a Si dangling bond (backed by three O) near the interface of SiO2 on Si0.5Ge0.5(001) strained to Si, 3.6 Å into the amorphous SiO2 from interface 2, total charge 0, reaction: Si-Cl + H2O → Si-OH + HCl; HSE06 + transition-state theory with a kT/h prefactor (remark: one path at one site in one model; not checked against measurements); log10(k_rev/s⁻¹) with zero-point energy correction at 125 °C: -5.3; log10(k_rev/s⁻¹) with zero-point energy correction at 400 °C: 2.4